DFT results

According to rev-vdW-DF2, CF3(ads) on Cu(111) has a shortest bond from adsorbate C to surface Cu of 1.99 Å and a F-C bond length within the adsorbate of 1.38 Å.